Simulation summary

Compound & Symmetry & Case & Method & Smallest nearest-neighbour separation between niobium atoms [Å] & Smallest separation between any niobium atom and its nearest titanium neighbour [Å] & Smallest separation between any niobium atom and its nearest silicon neighbour [Å] & Smallest nearest-neighbour separation between titanium atoms [Å] & Smallest separation between any titanium atom and its nearest silicon neighbour [Å] & Smallest nearest-neighbour separation between silicon atoms [Å] \\
\hline
TiSi2 & Fddd, No. 70 & randomly distributed substitutional Nb on Ti sites, 2.9 per 100 lattice sites, or 9% of the Ti sites & GGA-PBEsol & 3.19 & 3.17 & 2.56 & 3.17 & 2.52 & 2.50 \\